First-principles data

LiNbO3-type ZnGeO3 (R3c) / DD-PBE0 / theoretical maximum gap around the Fermi energy 4.220 eV / theoretical electronic gap between occupied and empty levels 4.220 eV
In4Ga3As3Sb4 (P1), P substituting for As (next to 4 In), 1 in 6 / HSE / theoretical maximum gap around the Fermi energy 0.407 eV / theoretical electronic gap between occupied and empty levels 0.407 eV
LaFeAl11 (P-1), neutral Al vacancy (next to 12 Al, 1 Fe and 1 La), 26-atom cell / SCAN / average DOS within approximately ±0.4 eV of the Fermi level 0.443 states/eV per atom
Mo3Ir (Pm-3n), In substituting for Ir, 1 in 8 / LDA (remark: doubtful: it includes the strain energy of another functional's geometry) / substitution energy E_sub 1.17 eV
α-vanadia, (100) surface, film 8.8 angstroms in thickness / HISS / theoretical bandgap energy 3.81 eV [lab value: bulk V2O5 (Pmmn): band gap 2.3 eV]
La3RhNi2Sn3, slab model of the (10-10) surface, ≈13-Å-thick layer with the outermost La substituted by Y, indices in the ordered crystal's lattice basis / r²SCAN / average DOS within approximately ±0.2 eV of the Fermi level 0.513 states/eV per atom
Ti5Pt5Ge3Si2 (Imm2), neutral missing platinum atom (site 2 of 3), 30-atom supercell, referenced to the pure elements / r²SCAN / defect formation energy 3.60 eV
Ni2Cu2In3 (Fmm2) / PET-OMat-S (machine-learned potential) / volume 15.5 Å3/atom
W2Se3Te (Pm) / SOGGA / average DOS within approximately ±0.2 eV of the Fermi level 0.177 states/eV per atom
SrLa4 (I4/mmm) / r²SCAN / volume 40.4 Å3/atom
Ru2GeSi (Fm-3m), (110) surface, film 6.3 angstroms in thickness / r²SCAN / avg. NN distance r_NN 2.500 angstrom / height difference between the highest and lowest nuclei in the film 4.624 angstrom / separation of the closest pair of atoms 2.469 angstrom
MgCu2O3 (Pmmn), sodium substitutional on magnesium, site fraction 1/8 / GGA-PBEsol (remark: doubtful: the cells may be in different spin or electronic states, so their differences needn't come from the stated change) / average DOS within approximately ±0.4 eV of the Fermi level 0.320 states/eV per atom
CaInF6, slab model of the (001) surface, ca. 13 Å thick / HSE / work function Φ 11.04 eV
LiWF6 (Fm-3m), bromine substitutional on fluorine, site fraction 1/24 / SOGGA (remark: doubtful: it includes the strain energy of another functional's geometry) / substitution energy E_sub 2.73 eV
BaSrTe2 (P4/mmm) / HSE / theoretical maximum gap around the Fermi energy 2.391 eV / theoretical electronic gap between occupied and empty levels 2.391 eV
Hf5Ga (Cmmm) / r2SCAN+SOC / average DOS within approximately ±0.4 eV of the Fermi level 0.952 states/eV per atom